HfCo₆Ge₆ (P6/mmm) (r2SCAN structure) was studied in LAK, where its Fermi velocity averaged over the Fermi surface equals 3.81 ×10⁵ m/s.
Within LAK, ThSi2-type YSi2 (I41/amd) (r2SCAN structure) is found to have a Fermi velocity averaged over the Fermi surface of 7.79 ×10⁵ m/s.
ZrRhSn (P6̄2c) (r2SCAN structure) was studied in r2SCAN+SOC, where its Fermi velocity averaged over the Fermi surface equals 2.75 ×10⁵ m/s.
Within r2SCAN+SOC, Zr₅Sn₄ (P6₃/mcm) (r2SCAN structure) is found to have a Fermi velocity averaged over the Fermi surface of 3.77 ×10⁵ m/s.
L12 TiIr₃ (r2SCAN structure) was studied in LAK, where its Fermi velocity averaged over the Fermi surface equals 5.84 ×10⁵ m/s.
Within DFT-HSE06, NiAs-type RhBi (r2SCAN structure) (remark: the lattice has imaginary phonons at 295 K in one or more functionals) is found to have a Fermi velocity averaged over the Fermi surface of 9.92 ×10⁵ m/s.
tetragonal Nb₅Ge₃ (r2SCAN structure) was studied in DFT-HSE06, where its Fermi velocity averaged over the Fermi surface equals 3.97 ×10⁵ m/s.
YNiAl (P-62m) (r2SCAN structure) was studied in DFT-r2SCAN, where its Fermi velocity averaged over the Fermi surface equals 4.05 ×10⁵ m/s.